Computed values

crystal, symmetry, method, result, measured
Mn₃FeS₄, #121, r2SCAN meta-GGA, theoretical density 3.50 g/cm3; decomposition energy (negative if stable) 21 meV/atom; cohesive energy per atom 4.23 eV atom⁻¹, -
NiVF₄, #65, r2SCAN+U, theoretical density 4.36 g/cm3; decomposition energy (negative if stable) 54 meV/atom, -
Tl₂Bi₂SnSe₆, #162, r2SCAN meta-GGA, theoretical density 6.88 g/cm3; decomposition energy (negative if stable) 41 meV/atom; cohesive energy per atom 2.91 eV atom⁻¹; Fermi-level density of states 0.04 per eV per atom, -
VOF2, P3121, DFT (PBE), theoretical density 3.22 g/cm3; decomposition energy (negative if stable) -20 meV/atom; cohesive energy per atom 5.45 eV atom⁻¹, "VOF2 (phase not stated): density 3.396 g/cm³ (293 K, pycnometry)"
Rb6Mn7F20, C2/m, r2SCAN+U, theoretical density 4.01 g/cm3; decomposition energy (negative if stable) 44 meV/atom, -
hexagonal CsMnF₃, #194, r2SCAN+rVV10, theoretical density 4.92 g/cm3; decomposition energy (negative if stable) -18 meV/atom; cohesive energy per atom 4.41 eV atom⁻¹, -
LiBC₃, #8, r2SCAN meta-GGA, theoretical density 2.08 g/cm3; decomposition energy (negative if stable) 76 meV/atom; cohesive energy per atom 6.31 eV atom⁻¹; Fermi-level density of states 0.02 per eV per atom, -
RhSi₂, #225, r2SCAN meta-GGA, theoretical density 5.88 g/cm3; decomposition energy (negative if stable) 79 meV/atom; cohesive energy per atom 5.42 eV atom⁻¹; Fermi-level density of states 0.32 per eV per atom, -
SnCl₂, #31, r2SCAN+rVV10, theoretical density 4.06 g/cm3; decomposition energy (negative if stable) 26 meV/atom; cohesive energy per atom 3.22 eV atom⁻¹, "SnCl2 (Pnma): cohesive energy 207.9 kcal/mol (atomization energy from thermochemical data); SnCl2 (orthorhombic, Pnma): density 3.95 g/cm³ (298 K)"
Chevrel-phase BaMo₆S₈, -, DFT (PBE), theoretical density 5.36 g/cm3; decomposition energy (negative if stable) 0 meV/atom; cohesive energy per atom 5.21 eV atom⁻¹; Fermi-level density of states 0.87 per eV per atom, -
YTaSiO₆, #2, DFT (PBE), theoretical density 5.84 g/cm3; decomposition energy (negative if stable) 52 meV/atom; cohesive energy per atom 7.01 eV atom⁻¹, -
K2Fe(SO4)F2, P21/m, r2SCAN+U, theoretical density 2.92 g/cm3; decomposition energy (negative if stable) 14 meV/atom, -
Lu₂NiOs₃, #166, DFT (PBE), theoretical density 16.01 g/cm3; cohesive energy per atom 6.77 eV atom⁻¹; Fermi-level density of states 0.58 per eV per atom, -
tetragonal γ-LiAlO₂, -, DFT (PBEsol), theoretical density 2.62 g/cm3, density 2.55 g/cm³ (γ)
NaLu2F7, C2, r2SCAN meta-GGA, theoretical density 6.86 g/cm3; decomposition energy (negative if stable) 37 meV/atom; cohesive energy per atom 5.68 eV atom⁻¹, -
LaPtAs, P-6m2, r2SCAN meta-GGA, theoretical density 10.02 g/cm3; cohesive energy per atom 5.63 eV atom⁻¹; Fermi-level density of states 0.34 per eV per atom, -